Calculated properties

At the HSE06 level, a vacant gallium site paired with a substitutional tungsten impurity at the indium site in InGaZnO4 [P2/m] (Ga and Zn ordered in rows, charge +2, spin 1, on the In site with 6 O at a mean 2.19 Å, about C1 symmetry, nucleus: O with 2 Ga at 1.89 to 2.17 Å and 2 Zn at 1.98 to 1.99 Å, 4.27 Å from the atom with the most spin) shows an a_iso(¹⁷O) of -10.4 MHz, an anisotropic ¹⁷O hyperfine coupling constant b (A∥ = a + 2b) of -6.25 MHz, an atomic spin population (Voronoi partitioning) of 0.070 electrons, a PAW-sphere s spin population of the atom of 0.003 electrons and a l = 1 component of the spin population in the atom's PAW sphere of 0.064 electrons.
According to r²SCAN+rVV10, the reaction PH3(g) → PH2* + H* (dissociative adsorption) at the two atoms of one dimer (bare Ge and bare Ge) on clean Ge(001)-2×1, strained by +1.5% in its plane (2.64 nm² cell) has a length of the newly formed P-Ge bond in the product of 2.34 angstrom and a length of the newly formed H-Ge bond in the product of 1.54 angstrom.
At the PBE0-D3(BJ) level, the gas-phase reaction GeCp2 → GeCp + Cp (remark: not checked against measurements) shows a ΔH_diss(298 K) of the bond of 271.4 kJ mol⁻¹ and a ΔS_rxn at 298 K and 1 bar of 186 J/(mol K).
According to PBE0-D3(BJ)//ωB97X-D3(BJ), the gas-phase ion-pair formation e⁻ + ReO3(OMe) → ReO2(OMe)⁺ + O⁻ + e⁻ (remark: not checked against measurements) has a thermochemical threshold at 0 K of 13.45 eV.